Calculated properties

Calculations on the etch step (*O)3SiF + HF(g) + iPrOH(g) → (*O)2SiF2 + *OH + CH3(CH(CH3)(OH))(g) (HF breaking the Si-O back bond, with iPrOH as the proton's relay) on amorphous SiO2 with 4.1 OH per nm² (at the Si that starts bonded to F at 1.58, O at 1.60, O at 1.61 and O at 1.63 Å, whose 1.61 Å bond breaks, 1.45 nm² cell) with r2SCAN+rVV10 (remark: not checked against measurements; one patch of a glass that a learned potential made; one site of one small amorphous model; the reference surface relaxed to a lower form; the surface is metastable, as it has a lower form) yield a co-adsorption energy of both molecules before reaction (negative if bound) of -1.54 eV.